compound, symmetry, case, theory, remark, result
Cs2RbNbOF5, I4mm, "(100) surface, 9.9 Å film", hybrid DFT (HSE06), "doubtful: the average over energy may be far from the value at the Fermi level itself, and can even change the other way", "near-Fermi-level density of states (DOS, window half-width ≈ 0.2 eV) 0.554 states/eV per atom"
intermetallic Sc3AuIn2, P4/mmm, "zinc at the indium position, 1 in 8", DFT (PBEsol), -, energy of substitution 0.3 eV
InGa3Al2P6 (indium gallium aluminum phosphide), C2, -, hybrid DFT (HSE06), -, calculated bandgap 2.3 eV
intermetallic Nb3Ru(100) slab, Immm, 9.6 Å film, optPBE-vdW, -, "near-Fermi-level density of states (DOS, window half-width ≈ 0.2 eV) 1.035 states/eV per atom"
Ta3Nb5, P4/mmm, "neutral Nb vacancy (site 2 of 3), 32-atom cell, Nb-rich", DFT (r2SCAN), -, formation enthalpy 3.1 eV
Rb2NaMnF6 (rubidium sodium manganese fluoride), I4/mmm, "(100) facet, 5.9 Å film", DFT (r2SCAN), -, surface energy γ 0.5 J m-2
Pb3SnS3Se(11-20) slab, R3m, 8.4 Å film, hybrid DFT (HSE06), -, nearest-neighbor distance averaged over all atoms 2.705 Å; distance between the top and bottom atomic planes of the slab 6.690 Å; shortest interatomic distance 2.580 Å
intermetallic Ti3Ir2In3(10-10) slab, P-62m, 19.0 Å film, DFT (PBEsol), -, surface energy γ 2.0 J m-2